First-principles data

At the r²SCAN+SOC level, InGa4As2Sb3 in R3m (+1.5% uniaxial strain along [0001]) shows a DOS within ~0.2 eV of EF of 0.014 states/eV per atom.
At the MS-PBEl level, InIr2Y2 in Immm shows a DOS within ~0.2 eV of EF of 0.695 states/eV per atom.
According to SCAN, Rh2Sc3 in P-3m1 (on the lattice of Sc3Pt2) has a DOS within ~0.2 eV of EF of 0.759 states/eV per atom.
At the MN15-L level, Ge2Ni2Y in I4/mmm shows a DOS within ~0.2 eV of EF of 0.638 states/eV per atom.
At the DFT-PBEsol level, TaW3 in Immm (+2% biaxial strain in the (001) plane, other dimensions held) shows a DOS within ~0.2 eV of EF of 0.381 states/eV per atom, a mean Fermi velocity ⟨vF⟩ of 7.528 10⁵ m/s, a strain-induced change in total energy of 25.55 meV atom⁻¹ and an average in-plane stress (σxx + σyy)/2 (tensile > 0) of 12.12 GPa.
According to DFT-r2SCAN, Mo2Ta3 in I4/mmm has a DOS within ~0.2 eV of EF of 0.882 states/eV per atom, a direction-averaged Drude plasma frequency of 7.062 eV, a free-carrier plasma energy in the ab plane of 7.499 eV, a c-axis Drude plasma frequency of 6.095 eV, an orientationally averaged ρλ figure of merit of 6.735 10⁻¹⁶ Ω m² and a resistivity–mean free path product in the basal plane of 5.885 10⁻¹⁶ Ω m².
According to DFT-HSE06, Se3Si2 in R-3m (on the lattice of Ge2Se3) has a DOS within ~0.2 eV of EF of 0.273 states/eV per atom.
According to optB86b-vdW, AlNb3SnV3 in R3 has a DOS within ~0.2 eV of EF of 1.464 states/eV per atom.
According to AM05, nickel nitride in P6_322 has a DOS within ~0.2 eV of EF of 0.612 states/eV per atom.
At the HSEsol level, BPd2 in Pnnm shows a DOS within ~0.2 eV of EF of 0.202 states/eV per atom.
According to vdW-DF3-opt1, IrPd3Sc4 in P4/mmm (remark: doubtful) has a DOS within ~0.2 eV of EF of 0.568 states/eV per atom.
According to DFT (LDA), GaTi3Zn2 in P-3m1 (on the lattice of Sc3Zn2Ga) has a DOS within ~0.2 eV of EF of 1.077 states/eV per atom.
At the DFT (LDA) level, Co2Mo in Cmcm (at 10 GPa) shows a DOS within ~0.2 eV of EF of 1.091 states/eV per atom.
According to DFT-PBEsol, SrP in C2/m has a DOS within ~0.2 eV of EF of 0.137 states/eV per atom.
According to DFT-PBEsol, HfNiP in P-6m2 has a DOS within ~0.2 eV of EF of 0.551 states/eV per atom, a mean Fermi velocity ⟨vF⟩ of 4.303 10⁵ m/s, a direction-averaged Drude plasma frequency of 4.696 eV, a free-carrier plasma energy in the ab plane of 4.538 eV, a c-axis Drude plasma frequency of 4.997 eV and an orientationally averaged ρλ figure of merit of 10.72 10⁻¹⁶ Ω m².
At the DFT-PBEsol level, Cu3S2 in R32 (remark: doubtful: the average over energy may be far from the value at the Fermi level itself, and can even change the other way) shows a DOS within ~0.2 eV of EF of 1.002 states/eV per atom.